Calculated properties

* ordered W0.75Mo0.25S1.75Te0.25, sheet, in-plane εxx = εyy = +2.4%: PW91 electron effective mass 0.33 m_e
* lithium bismuthate (space group R-3c): GGA-PBE electron effective mass 0.57 m_e
* Pb3Se2Te (space group Immm), under uniaxial strain of -2.4% in the [010] direction, other dimensions fixed: GGA-PBE (remark: doubtful) electron effective mass 0.13 m_e
* ordered In0.5Sc0.5N (space group P3m1): GGA-PBEsol electron effective mass 0.20 m_e
* Sr2Pb2ZrSnTi2O12 (space group I4mm), -1% biaxial strain in the (110) plane: GGA-PBEsol (remark: doubtful) electron effective mass 0.71 m_e
* Li7TaO6 (space group R3), ε_biax = +1.5% in the (0001) plane, all other strains zero: GGA-PBEsol (remark: doubtful: the differences between the cells may be largely numerical noise or rounding) electron effective mass 2.38 m_e
* YGaAlN3 (space group Imm2): RPBE electron effective mass 0.17 m_e
* ordered Sc0.5Ga0.25Al0.25N (space group R3m), 9 GPa: mBJ electron effective mass 0.52 m_e